First-principles data

| Crystal | System | Method | Remark | Result |
|---|---|---|---|---|
| the reaction CH3OH* → CH3* + OH* on Rh(111) precovered with 11.9 F per nm² | 1.01 nm² cell | optB88-vdW//rev-vdW-DF2 | not checked against measurements | reaction energy (each species adsorbed separately) 1.22 eV |
| hydrogenated silicon-rich silicon nitride (SRN, a-SiN:H, H atomic fraction 13%) represented by Si52N56H16 | reaction Si-Si + H2 → Si-H + H-Si of one molecule with one Si-Si bond, one typical site, d(Si–Si) = 2.43 Å, attacked Si coordination 1 H + 2 N + 1 Si, leaving Si coordination 3 N + 1 Si, angles to the bond at the leaving atom 91°, 98°, 145° | PBE0-D3(BJ) on r²SCAN+rVV10 geometries | the same calculation in r2SCAN+rVV10 missed its lab check on reaction energies; the glass is a bond-switching model | reaction energy (from the free gas and the empty glass, negative if favourable) -0.21 eV |
| H-precovered GaN(000-1), reaction site excepted | reaction C2H5* + H* → C2H6(g) (recombinative desorption) at two neighbouring top atoms (N-C2H5 and N-H), three out of four top-layer atoms carry H, 1.05 nm² simulation cell | r²SCAN+rVV10 | not checked against measurements; its electronic state is in doubt | reaction energy (to the adsorbed products, before desorption) 3.55 eV; desorption energy of the gaseous product 0.28 eV |
| reaction AlH2(N(CH3)2)* → AlH(N(CH3)2)* + H* on Al-terminated D023-ZrAl3(110) | - | optB88-vdW//rev-vdW-DF2 | this method puts whole depositions too far uphill | reaction energy (each species adsorbed separately) 0.16 eV |
| decomposition of surface-bound CHCHCHCHCO to surface-bound CCHCHCHCO and hydrogen adatom on Pt(111) | - | r²SCAN+rVV10//rev-vdW-DF2 | not checked against measurements | reaction energy (each species adsorbed separately) -0.19 eV |
| fluorinated (-111) facet of m-HfO2 carrying 18.3 F per square nanometre | ligand transfer F* + AlCl(CH3)2 → Cl* + AlF(CH3)2, which hands Cl to a top Hf atom (originally bonded to 5 F and 3 O), 1.31 nm² slab cell | RPBE//r²SCAN+rVV10 | not checked against measurements; the ligand ends on another atom; the starting site has a lower form; the surface is metastable, as it has a lower form | reaction energy (from the most strongly bound state found to the separated products) 0.38 eV |
| step cyclo[CH(SiCl)CHCHCHCH]* → (C5H5)* + SiCl* on Sc/Si-terminated ScSi(010) (axes c < a < b) | - | RPBE//rev-vdW-DF2 | not checked against measurements; a bond is so stretched that an adsorbate may be little more than its pieces | reaction energy (each species adsorbed separately) -1.98 eV |
| NH2* → NH* + H* on Si-terminated HfSi(210) (b < c < a) | - | optB88-vdW//rev-vdW-DF2 | not checked against measurements | reaction energy (each species adsorbed separately) -0.49 eV |
| step MoCl4* + SiI3* → MoCl3* + SiClI3* on the Si-terminated (10-11) facet of hexagonal MoSi2 | - | optB88-vdW//rev-vdW-DF2 | this method puts whole depositions too far uphill; the surface itself rearranges; an adsorbate has partly split | reaction energy (each species adsorbed separately) 0.17 eV |
| SiH3CH3(ads) → SiH2CH3(ads) + H(ads) on Ni-terminated δ-Ni2Si(100) (axes b < a < c), Cl-precovered at 5.7 nm⁻² | slab cell with a surface area of 1.05 nm² | RPBE//rev-vdW-DF2 | not checked against measurements; the layer rearranges into a higher form than its reference, and a lower one may exist | reaction energy (each species adsorbed separately) -0.06 eV |
| splitting of CH2OH* into CH2* and OH* on the Ni2Al3(10-11) surface with aluminum as the outermost layer | - | optB88-vdW//rev-vdW-DF2 | not checked against measurements | reaction energy (each species adsorbed separately) -1.84 eV |
| amorphous SiO2 surface bearing 4.1 OH groups per nm² | reaction O-H* + O-GeF3* → (O)2GeF2* + HF (later ligand exchange; following O-H* + GeF4 → O-GeF3* + HF; the grafted Ge is bonded to one O and one OH of the surface), in-plane supercell area 1.45 nm² | ωB97M-V//r²SCAN+rVV10 with a CCSD(T) cluster correction | not checked against measurements; one patch of a glass that a learned potential made | reaction energy (to the separated products) 0.50 eV; reaction energy (to the adsorbed products, before desorption) 0.36 eV; desorption energy of the gaseous product 0.15 eV |
| hydroxylated bixbyite In2O3(111), with 3.4 bridging OH per nm² | reaction O-H* + SiH2(NEt2)2 → O-SiH2(NEt2)* + HNEt2 (first ligand exchange), 1.78 nm² cell | rev-vdW-DF2//r²SCAN+rVV10 | not checked against measurements | reaction energy (from the separated reactants to the separated products) -0.90 eV; reaction energy (from the separated reactants to the separated products, at the best site found) -1.09 eV; reaction energy (from the separated reactants to the adsorbed products, before desorption) -1.14 eV; desorption energy of the gaseous product 0.24 eV |
| the reaction CH3F* → CH3* + F* on Al/Cu-terminated θ-CuAl2(101) | - | optB88-vdW//rev-vdW-DF2 | not checked against measurements | reaction energy (each species adsorbed separately) -2.24 eV |
| splitting of surface-bound CH3F into surface-bound CH3 and one fluorine adatom on the silicon/titanium-terminated (131) face of C54 TiSi2 (a-axis shortest, c-axis longest) | - | r²SCAN+rVV10//rev-vdW-DF2 | not checked against measurements | reaction energy (each species adsorbed separately) -2.25 eV |
| InF3(01-12) facet | ligand transfer F* + Zn(CH3)2 → CH3* + ZnF(CH3), which hands CH3 to a top In atom (originally bonded to 6 F), 1.17 nm² slab cell | ωB97M-V//r²SCAN+rVV10 | not checked against measurements; the product has a lower form | reaction energy (from the separated reactants to the separated products) 0.90 eV; desorption energy of the gaseous product 2.21 eV |
| bare Ta(110) | reaction SiCl4 → SiCl3* + Cl* (dissociative adsorption), 1.23 nm² cell | RPBE//r²SCAN+rVV10 | not checked against measurements; other bonds change too | reaction energy (from the separated reactants to the product) -4.92 eV |
| HCN(ads) → CH(ads) + N(ads) on tetragonal WSi2(112) (Si termination, Si precoverage 14.5 nm⁻²) | slab cell with a surface area of 1.24 nm² | RPBE//rev-vdW-DF2 | not checked against measurements; an adsorbed state may be short-lived; the search may have missed a lower arrangement of the layer | reaction energy (each species adsorbed separately) -1.74 eV |
| SiH2F2* → SiHF2* + H* on Si/Ti-terminated Ti5Si3(0001) | - | rev-vdW-DF2 | not checked against measurements; the program warned about an electronic state | reaction energy (each species adsorbed separately) -0.86 eV |
| reaction Al(CH3)2* + Ti(CH3)Cl3* → Al(CH3)2Cl* + Ti(CH3)Cl2* on the Al-terminated Al3Ti(110) surface | - | optB88-vdW//rev-vdW-DF2 | this method puts whole depositions too far uphill; an adsorbate has partly split | reaction energy (each species adsorbed separately) 0.45 eV |
| glassy Hf2Si2O5N2 | reaction Hf-O + HCl → Hf-Cl + H-O of one molecule with one Hf-O bond, at one representative 2.22 Å Hf–O bond, attacked Hf coordinated by 4 O and 2 N, leaving O by 1 Si and 2 Hf at 93° and 135° to that bond | r²SCAN on r²SCAN+rVV10 geometries | the same calculation in r2SCAN+rVV10 missed its lab check on reaction energies; a learned potential made the glass; other bonds change too; the search is unsure in glasses with a metal; the molecule splits at another bond first | reaction energy (from the free gas and the empty glass, negative if favourable) 0.10 eV |
| clean InP(110) slab | etch step SF6(g) → 2 F (each on 1 In) + SF4 (near the surface, with no covalent bond to it) (SF6 breaking its S-F bond), 1.47 nm² slab cell | r²SCAN+rVV10 | not checked against measurements; its electronic state is in doubt | reaction energy (from the separated reactants to the product) -0.83 eV |
| bare Cu(111) facet | reaction Ti(NMe2)3* → Ti(NMe2)2* + NMe2* (further dissociation; following Ti(NMe2)4 → Ti(NMe2)3* + NMe2*; the grafted Ti is bonded to three Cu of the surface), in-plane supercell area 0.88 nm² | r²SCAN+rVV10 | not checked against measurements | reaction energy 1.41 eV |
| bare Si0.5Ge0.5(100) in the p(2×2) buckled-dimer reconstruction | etch step (*Ge)2(*SiF)GeF → (*Ge)2GeF2 + *Si (F moving from its neighbour; once the site has reacted with 1 F2), A_cell = 1.22 nm² | HSE06-D3(BJ)//r²SCAN+rVV10 | not checked against measurements; one random arrangement of the alloy | reaction energy 2.44 eV; reaction energy (to the product, at the best site found) 2.32 eV |